First-principles data

Calculations on Mn2RuGaN in P4/mmm with DFT-r2SCAN yield a reflectance at 589 nm of 45.42 %, a refractive index at 589 nm of 3.275, an extinction coefficient at 589 nm of 2.393, a refractive index at 193 nm of 1.549 and an extinction coefficient at 193 nm of 2.370.
With rSCAN, we obtain for RuV₇ in I4/mmm, #139 a reflectance at 589 nm of 61.98 %, a refractive index at 589 nm of 3.631, an extinction coefficient at 589 nm of 4.093, a refractive index at 193 nm of 0.727 and an extinction coefficient at 193 nm of 2.410.
Calculations on GaV₃C in Cmcm, #63 (under an applied pressure of 1.5 GPa) with DFT-PBEsol yield a reflectance at 589 nm of 49.21 %, a refractive index at 589 nm of 3.302, an extinction coefficient at 589 nm of 2.738, a refractive index at 193 nm of 1.897 and an extinction coefficient at 193 nm of 2.244.
With DFT-PBEsol, we obtain for AlCu₂Rh₂Ti₃ in Pmm2, #25 a reflectance at 589 nm of 55.20 %, a refractive index at 589 nm of 3.069, an extinction coefficient at 589 nm of 3.293, a refractive index at 193 nm of 1.300 and an extinction coefficient at 193 nm of 2.038.
Calculations on CuCd2InS4 in Cm with DFT-PBEsol yield a reflectance at 589 nm of 25.10 %, a refractive index at 589 nm of 2.946, an extinction coefficient at 589 nm of 0.401, a refractive index at 193 nm of 2.188 and an extinction coefficient at 193 nm of 1.800.
With DFT-PBEsol, we obtain for AlNi2Cu5 in C2/m a reflectance at 589 nm of 61.10 %, a refractive index at 589 nm of 2.092, an extinction coefficient at 589 nm of 3.457, a refractive index at 193 nm of 1.215 and an extinction coefficient at 193 nm of 1.855.
With MGGAC, we obtain for ordered Hf₀.₅Zr₀.₅Al₂ in F4̄3m, #216 a reflectance at 589 nm of 57.14 %, a refractive index at 589 nm of 4.039, an extinction coefficient at 589 nm of 3.508, a refractive index at 193 nm of 1.321 and an extinction coefficient at 193 nm of 2.421.
Calculations on YMoN3 in Ama2 with DFT-PBEsol (remark: doubtful: two programs disagree under PBEsol) yield a reflectance at 589 nm of 33.68 % and an extinction coefficient at 589 nm of 0.713.
Calculations on Ag₃RhTiHf in P4mm, #99 with DFT-r2SCAN yield a reflectance at 589 nm of 51.37 %, an extinction coefficient at 589 nm of 2.938 and an extinction coefficient at 193 nm of 2.238.
Calculations on Mg2Hg2Zn3CuS8 in Pm (on the lattice of Mg2Hg2Zn3CdS8) with DFT-r2SCAN yield a reflectance at 589 nm of 16.11 %, a refractive index at 589 nm of 2.308, an extinction coefficient at 589 nm of 0.249, a refractive index at 193 nm of 2.560 and an extinction coefficient at 193 nm of 1.322.
With vdW-DF2, we obtain for ZnTe in P63/mmc (at 4 GPa) a reflectance at 589 nm of 33.10 %, a refractive index at 589 nm of 3.503, an extinction coefficient at 589 nm of 0.817, a refractive index at 193 nm of 1.173 and an extinction coefficient at 193 nm of 1.761. When ZnTe (F-43m) at ambient pressure is measured, the refractive index is 2.79 (at 1000 nm, 298 K).
With SCAN, we obtain for IrLaSbO₆ in P312, #149 ((0001) plane strained biaxially by -4.5%) a reflectance at 589 nm of 15.26 %, a refractive index at 589 nm of 2.282, an extinction coefficient at 589 nm of 0.023, a refractive index at 193 nm of 2.677 and an extinction coefficient at 193 nm of 1.077.
Calculations on CuAu-ordered copper indium sulfide (-0.5% axial strain in the [110] direction) with r2SCAN0 yield a reflectance at 589 nm of 22.74 %, a refractive index at 589 nm of 2.823, an extinction coefficient at 589 nm of 0.021, a refractive index at 193 nm of 2.955 and an extinction coefficient at 193 nm of 1.311. When unstrained CuInS2 (chalcopyrite, I-42d) is measured, the refractive index is 2.6.
Calculations on NbCo3Si2 in P4/mmm with DFT-r2SCAN (remark: doubtful) yield a reflectance at 589 nm of 47.30 %, a refractive index at 589 nm of 3.460, an extinction coefficient at 589 nm of 2.524, a refractive index at 193 nm of 2.253 and an extinction coefficient at 193 nm of 2.243.
Calculations on Zr₂HfGeO₈ in I4/mmm, #139 with DFT-PBEsol yield a reflectance at 589 nm of 17.87 %, a refractive index at 589 nm of 2.432, an extinction coefficient at 589 nm of 0.258, a refractive index at 193 nm of 2.942 and an extinction coefficient at 193 nm of 0.822.
With DFT-PBEsol, we obtain for GaAlNi₃V in P4mm, #99 a reflectance at 589 nm of 53.55 %, a refractive index at 589 nm of 2.972, an extinction coefficient at 589 nm of 3.133, a refractive index at 193 nm of 1.600 and an extinction coefficient at 193 nm of 2.643.